First-principles data

formula & space group & method & K0 [GPa] \\
\hline
RbMo3Te3 & P63/m & r2SCAN+rVV10 & 34 \\
trigonal Rb2SeS & P31m, trigonal & r2SCAN+rVV10 & 18 \\
orthorhombic HfGa & Pbcm, orthorhombic & DFT (r2SCAN) & 128 \\
orthorhombic Ti4CO & Imma, orthorhombic & DFT (r2SCAN) & 169 \\
LiSrAlF6 (LiSAF) & - & r2SCAN+rVV10 & 68 \\
tetragonal Sc4HfCo5 & P4/mmm, tetragonal & DFT (r2SCAN) & 111 \\
GaAl2Sb3 & Cc & r2SCAN+rVV10 & 57 \\
monoclinic MnFe5Al4 & C2/m, monoclinic & DFT (r2SCAN) & 120 \\
rhombohedral CaIrF6 & R-3, rhombohedral & DFT (r2SCAN) & 15 \\
rhombohedral TiVC2 & R-3m, rhombohedral & DFT (PBEsol) & 299 \\
tetragonal ErCo2Si2 & I4/mmm, tetragonal & DFT (r2SCAN) & 164 \\
tetragonal BaCuSF & P4/nmm, tetragonal & DFT (r2SCAN) & 67 \\